First-principles data

Crystal  System  Functional  Remark  Result
F interstitial near the amorphous Al2O3/amorphous InGaZn4O7 interface  interface 1, 0.3 Å into a-Al2O3, charge +3: bonded to 2 Al, charge -1: bonded to 1 Al + 1 Zn  TASK  one site in one model; one charge is only metastable; the glass itself may hold the carrier; includes a wider rearrangement of the stack; involves a charge at which the stack's own anions bond to each other; the defect moves or rebonds away from this site; not converged with the cell's size; its depth differs with its charge; the same calculation in HSE06 missed its lab check  +3/0 trap level above the valence band edge of amorphous InGaZn4O7 -0.19 eV; +3/-1 trap level above the valence band edge of amorphous InGaZn4O7 -0.14 eV
Ag interstitial near the amorphous HfO2/amorphous InGaZn4O7 interface  interface 2, 3.7 Å into a-InGaZn4O7, charge +5: bonded to 4 O, charge +1: bonded to 3 O + 3 Zn  TASK  one site in one model; one charge is only metastable; the glass itself may hold the carrier; includes a wider rearrangement of the stack; involves a charge at which the stack's own anions bond to each other; the defect moves or rebonds away from this site; not converged with the cell's size; its depth differs with its charge  +5/+4 trap level above the valence band edge of amorphous InGaZn4O7 -0.14 eV